r2SCAN meta-GGA run on hexagonal GaN (#186), wurtzite structure, in biaxial tension in (0001), equal strains in the plane, free along its normal finished: interatomic distance of the most elongated Ga-N neighbor pair at 0% applied biaxial strain = 1.949 Å, interatomic distance of the most elongated Ga-N neighbor pair at 0.8% applied biaxial strain = 1.958 Å, interatomic distance of the most elongated Ga-N neighbor pair at 2% applied biaxial strain = 1.973 Å, interatomic distance of the most elongated Ga-N neighbor pair at 4% applied biaxial strain = 2.001 Å, interatomic distance of the most elongated Ga-N neighbor pair at 6% applied biaxial strain = 2.029 Å, interatomic distance of the most elongated Ga-N neighbor pair at 8% applied biaxial strain = 2.058 Å